trigonal Hf2N2S [P-3m1] (at 2 GPa) was studied in r2SCAN, where its length of lattice vector a equals 3.558 Å, its c-axis length equals 6.371 Å, its density equals 9.915 g/cc, its average nearest-neighbor distance equals 2.239 Å, its shortest center-to-vertex distance in the S coordination polyhedron equals 2.789 Å and its longest S–neighbour distance in the first coordination sphere equals 3.105 Å.